First-principles data

At the N12 level, a thin (001)-oriented layer of MoRu6 (about 12 Å thick ({210} on the underlying cubic axes)) shows an E_vac − EF of 3.98 eV.